First-principles data

Q: What does HSE give for the (0 1 0) surface of In₂Pt₃Sb (#63) (3.5 Å film)?
A: The theoretical band gap is 0.0 eV.

Task: estimate the HSE result for Fe incorporated on the Mn sublattice (site 2 of 3) in Mn₃O₆W (#146) (1 in 12).
Answer: theoretical gap between filled and empty levels 1.892 eV, net spin moment of the cell 19 μB and largest spin moment on one atom 4.534 μB

Q: What does r²SCAN give for N incorporated on the O sublattice (4-fold site) in La₄O₁₂Zr₃ (#148) (1 in 24)?
A: The substitution energy is 5.5 eV.

Q: What does MS1 give for Er incorporated on the In sublattice in InSb (#156) (1 in 18)?
A: The net spin moment of the cell is 2.958 μB and the largest spin moment on one atom is 2.758 μB.

Q: What does rMS-RPBEl give for the (1 0 0) surface of Ir₅Ru (#65) (3.8 Å film)?
A: The work function is 5.5 eV.

Q: What does SOGGA give for Li₄Os₄PbSn₃V₄ (#215)?
A: The volume is 15 Å³ per atom.

Q: What does HSE give for the (1 1 0) surface of EuHg (#221) (13.4 Å film)?
A: The spin polarisation near the Fermi level is -3.89 % and the largest spin moment on one atom is 7.052 μB.

Task: estimate the HSE result for a neutral vacant Ti site (next to 6 Ti and 8 W) in TiW (#59) (32-atom cell, Ti-rich) (remark: doubtful: it includes the strain energy of another functional's geometry).
Answer: formation energy 2.4 eV

Q: What does PET-MAD-S 1.6 (machine-learned potential) give for Cl incorporated on the Se sublattice (site 2 of 5) in Cd₅Se₅TeZn (#1) (1 in 10)?
A: The substitution energy is 0.0 eV.

Q: What does rVV10 give for a sheet of Sn2Ge2S3Se5 (Pm) (3 layers) (remark: doubtful)?
A: The ionization potential is 6.2 eV.

Task: estimate the r2SCAN+SOC result for Hf incorporated on the Nb sublattice (site 2 of 2) in C₅Nb₂Ta₂Ti (#160) (1 in 8).
Answer: density of states within about 0.4 eV of the Fermi level 0.309 states/eV per atom

Q: What does PET-OMat-S (machine-learned potential) give for the (0 0 1) surface of Co₄Ge₄ScSn₂ (#121) (12.4 Å film)?
A: The surface energy is 1.2 J/m².

Task: estimate the GGA-PBEsol result for FeN4 (P-1).
Answer: density of states within about 0.4 eV of the Fermi level 0.336 states/eV per atom, spin polarisation near the Fermi level -16.70 % and largest spin moment on one atom 0.122 μB

Task: estimate the optB86b-vdW result for Ag₂Pt₂Ta (#8).
Answer: volume 16 Å³ per atom

Q: What does GGA-PBEsol give for a neutral I vacancy in LiNi2IO6 (R3) (40-atom cell)?
A: The mean outward shift of the defect site's first shell of neighbours is 0.151 Å and the largest shift of a host atom is 1.503 Å.

Task: estimate the AM05 result for HgMg₂Te₄Zn (#156) (remark: doubtful: it includes the strain energy of another functional's geometry).
Answer: formation energy -0.5 eV per atom